{"compound": "La2In2O2Se3S", "space_group": "Pmc21", "method": "r2SCAN+D3(BJ)", "heat of formation [eV/atom]": -2.0}
{"compound": "AuAgLa₂", "space_group": "R3̄m, no. 166", "method": "WC", "heat of formation [eV/atom]": -0.3}
{"compound": "ScMgSe₂", "space_group": "P4/mmm, no. 123", "method": "DFT-HSE06", "remark": "doubtful: it includes the strain energy of another functional's geometry", "heat of formation [eV/atom]": -1.5}
{"compound": "Cs₂GeS₃", "space_group": "C2/m, no. 12", "method": "optB88-vdW", "heat of formation [eV/atom]": -1.2}
{"compound": "BiSc₄Ag₂AsSe₄", "space_group": "C222, no. 21", "method": "PET-OMat-S (machine-learned potential)", "heat of formation [eV/atom]": -0.8}
{"compound": "Hf₂PbSrO₆", "space_group": "Imm2, no. 44", "method": "optB86b-vdW", "remark": "doubtful: it includes the strain energy of another functional's geometry", "heat of formation [eV/atom]": -3.2}
{"compound": "Au₂Sc₃Mg₃", "space_group": "P6̄2m, no. 189", "method": "MS-PBEl", "heat of formation [eV/atom]": -0.5}
{"compound": "Ga₄Ba₂TeSe₇", "space_group": "Pm, no. 6", "method": "PET-OMat-S (machine-learned potential)", "heat of formation [eV/atom]": -1.0}
{"compound": "Al₂Ga₃ScN₆", "space_group": "P4̄m2, no. 115", "method": "PET-OMAD-S (machine-learned potential)", "heat of formation [eV/atom]": -1.1}
{"compound": "NaICl₂", "space_group": "P6₃/mmc, no. 194", "method": "PET-OMAD-S+D3(BJ) (machine-learned potential)", "heat of formation [eV/atom]": -1.2}
{"compound": "MgCu6In", "space_group": "P-6m2", "method": "DFT (LDA)", "heat of formation [eV/atom]": 0.0}
{"compound": "Li2CaSiSe4", "space_group": "I-4", "method": "MS2", "remark": "doubtful: it includes the strain energy of another functional's geometry", "heat of formation [eV/atom]": -1.1}
{"compound": "Zn₃Sc", "space_group": "Pm3̄m, no. 221", "method": "DFT-HSE06", "remark": "doubtful: it includes the strain energy of another functional's geometry", "heat of formation [eV/atom]": -0.2}
{"compound": "Ir₂LaGeSi", "space_group": "I4mm, no. 107", "method": "PET-OMat-S (machine-learned potential)", "heat of formation [eV/atom]": -0.9}
{"compound": "Tl3BiSe4", "space_group": "I4/mmm", "method": "DFT (LDA)", "heat of formation [eV/atom]": -0.3}
{"compound": "MoZrSe₂Te₂", "space_group": "P2/m, no. 10", "method": "DFT-HSE06", "remark": "doubtful: it includes the strain energy of another functional's geometry", "heat of formation [eV/atom]": -0.8}
{"compound": "Pt₄Sb", "space_group": "I4/m, no. 87", "method": "LAK", "heat of formation [eV/atom]": -0.1}
{"compound": "ScMg₃S₄", "space_group": "Cmmm, no. 65", "method": "PET-OMat-S (machine-learned potential)", "heat of formation [eV/atom]": -1.5}
{"compound": "AlInPd₂", "space_group": "Fm3̄m, no. 225", "method": "DFT-PBEsol", "heat of formation [eV/atom]": -0.7}
{"compound": "Al₂CuIr", "space_group": "P6₃mc, no. 186", "method": "MACE-MPA-0 (machine-learned potential)", "heat of formation [eV/atom]": -0.6}
{"compound": "BeZn3TeS3", "space_group": "Cm", "method": "DFT-r2SCAN", "heat of formation [eV/atom]": -0.9}
{"compound": "SrLaAgGe", "space_group": "F-43m", "method": "DFT-r2SCAN", "heat of formation [eV/atom]": -0.6}
{"compound": "ZnBeS₂", "space_group": "P3m1, no. 156", "method": "MACE-MPA-0 (machine-learned potential)", "heat of formation [eV/atom]": -0.9}
{"compound": "CrB₃", "space_group": "R3̄m, no. 166", "method": "DFT (LDA)", "heat of formation [eV/atom]": -0.3}
{"compound": "ZnRhMg", "space_group": "P6̄2m, no. 189", "method": "PET-MAD-S 1.6 (machine-learned potential)", "heat of formation [eV/atom]": -0.4}
{"compound": "W₃Ta₂C₅", "space_group": "Amm2, no. 38", "method": "DFT-PBEsol", "heat of formation [eV/atom]": -0.2}
{"compound": "SnGaZn₄Sr₂Ge₂", "space_group": "Amm2, no. 38", "method": "PET-OMAD-S (machine-learned potential)", "heat of formation [eV/atom]": -0.4}
{"compound": "TaW2Mo3", "space_group": "P4/mmm", "method": "MS-B86bl", "heat of formation [eV/atom]": -0.1}
{"compound": "CuW₂Ta₂", "space_group": "I4/mmm, no. 139", "method": "DFT-HSE06", "heat of formation [eV/atom]": 0.1}
{"compound": "Ni₂Cr", "space_group": "Cmcm, no. 63", "method": "DFT-PBEsol", "heat of formation [eV/atom]": 0.0}
{"compound": "YNaSTe", "space_group": "Cmmm", "method": "DFT-HSE06", "heat of formation [eV/atom]": -1.7}
{"compound": "AlCu₂Rh", "space_group": "P4mm, no. 99", "method": "optB88-vdW", "heat of formation [eV/atom]": -0.4}